DFT results

Crystal; Space group; System; Theory; Remark; Result
monoclinic HfTi2; C2/m, monoclinic; uniaxial [001] strain of -1.2%; PBE; -; "lattice parameter along the a axis 10.97 Å; b-axis lattice constant 3.073 Å; c 6.985 Å; density 7.962 g cm⁻³; average nearest-neighbor distance 2.913 Å; smallest first-neighbour distance of hafnium 2.966 Å"
rhombohedral YGa3O6; R3, rhombohedral; (0001) plane strained biaxially by -2%; PBE; -; "lattice parameter along the a axis 5.144 Å; c 14.16 Å; density 6.051 g cm⁻³; average nearest-neighbor distance 1.966 Å; smallest first-neighbour distance of yttrium 2.164 Å; maximum first-shell Y–neighbour separation r_max 2.379 Å"
TiGeSi2O8; Immm; -; r2SCAN; -; "lattice parameter along the a axis 5.593 Å; b-axis lattice constant 6.122 Å; c 6.198 Å; density 4.768 g cm⁻³; average nearest-neighbor distance 1.812 Å; smallest first-neighbour distance of oxygen 1.790 Å"
cubic CoMgCr4O8; F-43m, cubic; -; PBEsol; not the ground state; "lattice parameter along the a axis 8.311 Å; density 4.851 g cm⁻³; average nearest-neighbor distance 1.968 Å"
rhombohedral Sc2In3Al2N7; R3m, rhombohedral; -; r2SCAN; -; "lattice parameter along the a axis 3.155 Å; c 53.98 Å; density 6.279 g cm⁻³; average nearest-neighbor distance 2.197 Å; smallest first-neighbour distance of aluminum 2.125 Å; maximum first-shell Al–neighbour separation r_max 2.140 Å"
LiLa2FeO6; R-3; +1.2% biaxial strain in the (0001) plane; r2SCAN; -; "lattice parameter along the a axis 5.516 Å; c 12.98 Å; density 6.357 g cm⁻³; average nearest-neighbor distance 1.993 Å; smallest first-neighbour distance of oxygen 1.853 Å; maximum first-shell O–neighbour separation r_max 2.046 Å"
orthorhombic GeSi2O6; C222, orthorhombic; -; LDA; -; "lattice parameter along the a axis 5.111 Å; b-axis lattice constant 8.985 Å; c 5.646 Å; density 2.880 g cm⁻³; average nearest-neighbor distance 1.621 Å; smallest first-neighbour distance of oxygen 1.606 Å"
tetragonal NaKZnO2; I4mm, tetragonal; at 7.5 GPa; PBEsol; -; "lattice parameter along the a axis 3.429 Å; c 12.77 Å; density 3.526 g cm⁻³; average nearest-neighbor distance 2.014 Å; mean bond length between the K site and its 5 nearest neighbours 2.466 Å"